Simulation summary

Task: estimate the transition-state theory on rev-vdW-DF2//r²SCAN+rVV10 result for bis(ethylcyclopentadienyl)ruthenium adsorbed on a full inhibitor layer of butanethiol (bound by BuSH → C4H9S* + ½ H2; 6.1 per nm²), less one molecule per cell, on pristine Cu(111) (supercell area of 1.48 nm²) (remark: not checked against measurements; with estimated vibrations).
Answer: Arrhenius activation energy of molecular desorption (250 °C) 0.57 eV, log10 of the rate constant of molecular desorption in s⁻¹ (150 °C) 11.4 and log10 of the rate constant of molecular desorption in s⁻¹ (250 °C) 12.7

Task: estimate the transition-state theory on r²SCAN+rVV10 result for MoCl5 adsorbed on a full inhibitor layer of acetylacetone (enol) (bound by Hacac → C5H7O2* + ½ H2; 3.3 per nm²), less one molecule per cell, on pristine Mo(110) (supercell area of 1.54 nm²) (remark: not checked against measurements; with estimated vibrations).
Answer: Arrhenius activation energy of molecular desorption (400 °C) 3.62 eV, log10 of the prefactor of molecular desorption in s⁻¹ (400 °C) 18.1, log10 of the rate constant of molecular desorption in s⁻¹ (250 °C) -16.9, log10 of the rate constant of molecular desorption in s⁻¹ (400 °C) -9.0 and log10 of the rate constant of molecular desorption in s⁻¹ (550 °C) -4.1

Q: What does transition-state theory on r²SCAN+rVV10 give for trimethylgallium adsorbed on a full inhibitor layer of (dimethylamino)trimethylsilane (bound by SiMe3(NMe2) + H* → SiC3H9* + C2H7N; 2.7 per nm²), less one molecule per cell, on amorphous Al2O3 surface bearing 7.2 OH groups per nm² (supercell area of 1.11 nm²) (remark: not checked against measurements; one patch of a glass that a learned potential made; the slab has a lower form; with estimated vibrations)?
A: The Arrhenius activation energy of molecular desorption (250 °C) is 1.26 eV, the log10 of the prefactor of molecular desorption in s⁻¹ (250 °C) is 19.8, the log10 of the rate constant of molecular desorption in s⁻¹ (150 °C) is 4.8, the log10 of the rate constant of molecular desorption in s⁻¹ (250 °C) is 7.7 and the log10 of the rate constant of molecular desorption in s⁻¹ (350 °C) is 9.6.

Q: What does transition-state theory on r²SCAN+rVV10 give for (2,4-dimethylpentadienyl)(ethylcyclopentadienyl)ruthenium adsorbed on a full inhibitor layer of acetic acid (bound by AcOH + OH* → C2H3O2* + H2O; 3.4 per nm²), less one molecule per cell, on amorphous SiO2 with 4.1 OH per nm² (1.45 nm² cell) (remark: not checked against measurements; one patch of a glass that a learned potential made; the slab has a lower form; with estimated vibrations)?
A: The Arrhenius activation energy of molecular desorption (250 °C) is 0.66 eV, the log10 of the prefactor of molecular desorption in s⁻¹ (250 °C) is 18.9, the log10 of the rate constant of molecular desorption in s⁻¹ (150 °C) is 11.1 and the log10 of the rate constant of molecular desorption in s⁻¹ (250 °C) is 12.6.